DFT results

Ti6FeCo in I4/mmm, No. 139 by DFT (r2SCAN) => formation energy -0.1 eV per atom